HSE06 gives a V_O–S complex near the a-Al2O3/β-Ga2O3(-201) interface (depth 1.1 Å in β-Ga2O3 (from interface 1)) (remark: one site in one model; shallow levels aren't counted) a favored defect charge state with the Fermi level at E_V of β-Ga2O3 of 2 e and a most stable charge state q with Fermi level at the conduction-band minimum of β-Ga2O3 of 0.00 e.